1. low-density amorphous InGaZnO4 (4.75 g/cm³), O atom (bonded to 2 In and 1 Ga; 3.94 Å from the defect) at an O vacancy (charge +2; the missing O was bonded to 2 In and 1 Ga; nearest metals Ga at 1.7 Å, In at 2.5 Å, In at 2.7 Å, Zn at 3.1 Å and In at 3.4 Å): HSE06 on r²SCAN geometries (remark: such values missed their lab check; a learned potential made the glass) C_Q(¹⁷O) 4.58 MHz
2. CHOH adsorbed on the Ru(10-11) surface: RPBE//rev-vdW-DF2 (remark: the same calculation in rev-vdW-DF2 missed its lab check; some starts fell apart, so it may be short-lived) formation energy referenced to gas-phase CH4, H2O and H2 1.71 eV
3. V_O in a-Ga-Zn-O (Ga:Zn = 2:1), 18-site average, 2 Ga + 1 Zn around O: HSE06 (remark: a learned potential made the glass; not checked against measurements; the RPA puts such levels lower in energy) E_c − ε(0/+2) 0.48 eV, (+2/0) charge transition level below the conduction band minimum, after any downhill hop in each charge state 0.38 eV
4. elementary step SiF3I* → SiF3* + I* on the Si-terminated (011) surface of PtSi (axes b < a < c): RPBE//rev-vdW-DF2 (remark: not checked against measurements) ΔE of reaction with adsorbates at infinite separation -1.44 eV
5. aqueous conversion of [VO2(C2O4)(H2O)]⁻ (distorted trigonal bipyramidal, singlet, ligand bound by 2 carboxyl O) to [VO2(C2O4)(H2O)2]⁻ (octahedral, singlet, ligand bound by 2 carboxyl O), balanced by liquid water; ligand, in any protonation state: oxalate: LC-ωPBE-D3(BJ)/SMD//B3LYP-D4 with no outer waters (remark: not checked against measurements) standard Gibbs energy change at 25 °C 23.9 kJ mol⁻¹
6. wurtzite-type GaN with lithium substituted on 12.5% and zirconium on 25% of the cation sites, stress-free, Ga30Zr12Li6N48 SQS supercell, one configuration, monodomain: r²SCAN+rVV10 (remark: this method missed its lab check) piezoelectric strain constant d33 27.5 pm/V, piezoelectric strain constant d31 -9.2 pm/V, piezoelectric strain constant d15 -3.0 pm/V, effective piezoelectric coefficient d33,f of a clamped film along c 16.13 pm/V
7. single Ag atom adsorbed on TiN(111) with a complete O overlayer at the bulk-continuation N sites: r²SCAN+rVV10 (remark: an idealized termination) nearest-neighbor O distance at the lowest-energy site 2.39 Å, z_ad − z_top(clean) at the lowest-energy site 1.74 Å, Bader charge at the most stable site 0.73 e, size of the adatom's Hirshfeld spin moment at its lowest-energy binding site 0.00 μ_B
8. NiAl(110) surface carrying 4.3 F atoms per nm² on its terrace, etch step *NiF + *F → NiF2(g) (the Ni is an adatom, and takes F from the terrace), surface area of 0.92 nm² per cell: r²SCAN+rVV10 Bader charge on the reacting F atom in the transition state -0.88 e
9. gas-phase reaction SiH3(NiPr2) → SiH3(NHiPr) + propene: CCSD(T)//PBE0-D3(BJ) (remark: not checked against measurements) H_TS − H_reactants at 298 K, single step 285.6 kJ mol⁻¹
10. monoclinic HfO2 in P21/c, interstitial N next to interstitial N, charge +1, spin 1/2, about C1 symmetry, nucleus: O with 1 N at 1.44 Å and 3 Hf at 2.13 to 2.33 Å, 2.17 Å from the atom with the most spin: DD-PBE0 on HSE06 geometries (remark: this charge is never the stable one) isotropic ¹⁷O HFCC -11.4 MHz, anisotropic ¹⁷O hyperfine coupling constant b (A∥ = a + 2b) -19.8 MHz, oxygen-17 quadrupole coupling constant (QCC) -12.3 MHz, atomic spin population (Voronoi partitioning) 0.095 electrons
11. bare C54-phase TiSi2(001), As atom (in AsH2; bonded to 2 H, and to Si and Ti of the surface) of reacted AsH3 (split into AsH2 (on Si and Ti) and H (on Si and Ti)), coverage 0.64 × 10¹⁴ cm⁻²: r²SCAN ΔSCF on r²SCAN+rVV10 geometries (remark: its lab check passed, but had no case like this; the thin slab distorts; the surface is metastable, as it has a lower form; its calibration, in a metal, may not carry over; other products may be lower) Fermi-referenced As 3d5/2 XPS binding energy calibrated to a single measured peak 41.82 eV
12. gaseous ZnCpEt, name: (cyclopentadienyl)(ethyl)zinc: r²SCAN-D4//ωB97X-D3(BJ) (remark: not checked against measurements) VIE 8.39 eV, adiabatic ionisation energy to the rearranged cation 8.00 eV
13. SiH2(OH)–OSiH3 + H3PO4 reaction in water (Si–O cleavage, cluster model of hydrogen silsesquioxane), explicit solvation by 3 further H2O, 1 mol dm⁻³ etchant, by an associative mechanism: LC-ωPBE-D3(BJ)/SMD//B3LYP-D4 (remark: this method missed its lab check; the change with temperature is unreliable) base-10 logarithm of the per-bond Eyring rate in s⁻¹ at 80 °C and an etchant concentration of 1 mol L⁻¹ 1.3, base-10 logarithm of the per-bond Eyring rate in s⁻¹ at 160 °C and an etchant concentration of 1 mol L⁻¹ 1.5
14. pair of neutral Sc and Cu atoms in vacuum, lowest state identified, spin-unrestricted SCF: scalar-relativistic r²SCAN net number of unpaired spins at a separation of 1.2 Å 2, net number of unpaired spins at a separation of 1.3 Å 2, net number of unpaired spins at a separation of 1.4 Å 2, net number of unpaired spins at a separation of 1.5 Å 2, net number of unpaired spins at a separation of 1.6 Å 2, net number of unpaired spins at a separation of 1.8 Å 2
15. silanol-terminated SiO2 (α-cristobalite, (101) face) with 4.9 single ≡Si–OH sites per nm², C atom (in C6H19AlN3; bonded to 3 H and N; C-N 1.44 Å; one of 4 alike) of reacted Al(NMe2)3 (turned into C6H19AlN3 (with H from the slab, on O)), coverage 0.61 × 10¹⁴ cm⁻²: HSE06 ΔSCF on r²SCAN+rVV10 geometries (remark: not checked against measurements; other products may be lower) C 1s XPS chemical shift from C bound to 3 H and one N in gas-phase Al[N(CH3)2]3 0.15 eV
16. Si, Ni at a substitutional site, net magnetization 1 μB (q = +1), 0 μB (q = 0): DD-r²SCAN (remark: the spin is unsure) configuration coordinate displacement ΔQ for the +1/0 transition 2.24 amu^½ Å, largest single-atom relaxation between charge states +1 and 0 0.15 Å
17. an isolated pair of neutral Ca and In atoms, lowest electronic state found: scalar-relativistic r²SCAN HOMO energy at 2 Å -3.61 eV, HOMO energy at 2.2 Å -3.73 eV, HOMO energy at 2.4 Å -3.62 eV, HOMO energy at 2.6 Å -3.41 eV, HOMO energy at 2.8 Å -3.58 eV
18. Σ25 (430)[001] symmetric tilt grain boundary in rock-salt MgO: r2SCAN (remark: not checked against measurements) bulk W_sep on the GB planes 4.40 J m-2
19. gas-phase reaction ZnH(CF3) → Zn + CHF3: PBE0-D3(BJ) absolute wavenumber of the transition state's imaginary normal mode 926 cm^-1, R_TS(Zn-H) for bond breaking 1.539 Å, R_TS(Zn-C) for bond breaking 2.526 Å, r‡(C···H), forming 2.178 Å
20. gaseous MoCl4(NEt2), name: tetrachloro(diethylamido)molybdenum: ωB97M-V//ωB97X-D3(BJ) (remark: not checked against measurements; far from the other functionals) VIE 8.53 eV
21. In-N bond oxidation in an aqueous medium with Br2 as the oxidizing agent (InN represented by an In(OH)2(H2O)-NH2 cluster), extra explicit H2O: 3, etchant: 1 mol/L, reaction type: multistep oxidation: ωB97M-V/C-PCM//B3LYP-D4 (remark: this method missed its lab check; no saddle was found, so a constrained structure stands in for it; includes the metal's uptake of water; the metal may hold too few waters) relative Gibbs energy of TS1 (N-Br formation, 25 °C, separated reactants taken as zero) 51.5 kJ mol⁻¹
22. GaP, W incorporated on the Ga sublattice, defects of charge -1 at 1 × 10²⁰ cm⁻³, no scattering by free electrons or holes: HSE06 (partly with r²SCAN force constants) + T-matrix and Boltzmann transport (remark: the same calculation in r2SCAN missed its lab check on dopants that give free carriers; the defect's scattering is probably a little low; from a small supercell, whose images affect the defect strongly) average phonon-defect scattering rate at 0.5 THz 0.026 ns⁻¹, average phonon-defect scattering rate at 1 THz 0.48 ns⁻¹, average phonon-defect scattering rate at 1.5 THz 3.3 ns⁻¹, average phonon-defect scattering rate at 2 THz 21 ns⁻¹, average phonon-defect scattering rate at 3 THz 60 ns⁻¹
23. SiF3 adsorbed on the Ir(111) surface: RPBE//rev-vdW-DF2 (remark: the same calculation in rev-vdW-DF2 missed its lab check) formation energy referenced to gas-phase HF, SiH4 and H2 -4.23 eV
24. a-Y2O3/a-SiO2 stack, Si atom (bonded to 4 O at 1.60 to 1.65 Å; 1.2 Å into the amorphous SiO2 from the interface) in a stack: r²SCAN ΔSCF on HSE06 geometries (remark: atoms' shifts narrowly missed their lab check; one small model of the interface; the frozen core made Si's shifts 12% too large in test molecules) Si 2p binding energy shift relative to the average inside the amorphous SiO2 -0.58 eV
25. the gas-phase dissociation Rh(EtCp)(C2H4)2 → Rh(C2H4)2 + EtCp: r²SCAN-D4//ωB97X-D3(BJ) (remark: not checked against measurements) D_0 3.43 eV
26. H-free amorphous silicon oxycarbide with 9 at.% C (Si42C10O64 model), reaction Si-C + NH3 → Si-NH2 + H-C of one molecule with one Si-C bond, at one 1.94 Å Si–C bond selected for a low transition-state energy, attacked Si coordinated by 3 O and 1 C, leaving C by 4 Si at 106°, 110° and 114° to that bond: PBE0-D3(BJ) on r²SCAN+rVV10 geometries (remark: not checked against measurements; the glass is a bond-switching model) encounter complex energy relative to the infinitely separated molecule and glass -0.74 eV
27. bare tungsten(110), isopropoxodimethylaluminium adsorbed on a full inhibitor layer of acetic acid (bound by AcOH → C2H3O2* + ½ H2; 7.4 per nm²), A = 1.48 nm² per cell: r²SCAN+rVV10 (remark: not checked against measurements) energy of molecular adsorption, with negative values meaning bound -1.51 eV
28. intermediate in the gas-phase ligand-exchange reaction Hf(CH3O)4 + AlH3 → HfH(CH3O)3 + AlH2(CH3O), singlet, both breaking and forming bonds present: r²SCAN-D4//ωB97X-D3(BJ) (remark: not checked against measurements) 298 K enthalpy referenced to the isolated reactants -160.2 kJ mol⁻¹
29. amorphous indium-zinc oxide (1:3 In:Zn), Zn atom (bonded to 4 O; 3.96 Å from the defect) at interstitial H (charge -1; as H on metal; nearest metals Zn at 1.7 Å, Zn at 1.8 Å, Zn at 2.5 Å, Zn at 2.6 Å and Zn at 3.0 Å): HSE06 on r²SCAN geometries (remark: such values missed their lab check; a learned potential made the glass; usually not the lowest form at this charge; includes a lasting rearrangement of the glass) QCC C_Q for Zn-67 -16.6 MHz
30. Cu2O in Pn-3m, N on O's site, in its lowest form at each charge: HSE06 (remark: the supercell may bias an open shell's anisotropy; not checked against measurements) minimum dE_f/dε over defect orientations for biaxial tensile strain in the (001) plane, q = +1, E_F at the VBM -16 meV/%, (dE_f/dε_∥)_max over orientations, (001) biaxial strain, tension positive, q = +1, E_F = E_VBM 40 meV/%, strain derivative of the defect formation energy for uniaxial stress along [110] (tensile strain positive), charge state +1, E_F at the VBM, minimum over defect orientations -11 meV/%, maximum strain derivative of the defect formation energy over orientations, uniaxial tension along [110], charge state +1, Fermi level at the VBM 14 meV/%
31. Cu in Fm-3m, substrate-free layer, 0.76 nm thick, parallel to the (110) plane, 6 monolayers, 300 K, transport along [001]: RPBE on rescaled r²SCAN geometries (remark: not checked against measurements) ballistic conductance per unit width at E − E_F = -0.2 eV 9.47 G₀/nm, ballistic conductance per unit width at E − E_F = -0.1 eV 9.40 G₀/nm, ballistic conductance per unit width at E − E_F = +0.1 eV 10.2 G₀/nm, ballistic conductance per unit width at E − E_F = +0.2 eV 10.2 G₀/nm
32. amorphous indium-gallium oxide (1:5 In:Ga), Ga atom (neighbours O at 1.78, 1.81 and 1.81 Å; H at 1.88 Å; nearest metal In at 3.06 Å; 1.88 Å from the defect) at an O vacancy holding two H (charge +1; as H2; the missing O was bonded to 1 In and 2 Ga; nearest metals Ga at 1.9 Å, Ga at 2.2 Å, In at 2.4 Å, Ga at 3.3 Å and Ga at 3.6 Å): HSE06 on r²SCAN geometries (remark: not checked against measurements; a learned potential made the glass; this method's Ga and In couplings were 30 to 70% too small in two measured radicals; the isotropic part lacks core polarization; this form is never the stable one in HSE06) Ga-69 isotropic HFCC 205 MHz, smallest-magnitude principal value of the ⁶⁹Ga hyperfine tensor 179 MHz, principal ⁶⁹Ga HFCC (middle in magnitude) 185 MHz, ⁶⁹Ga HFC tensor principal value of greatest magnitude 250 MHz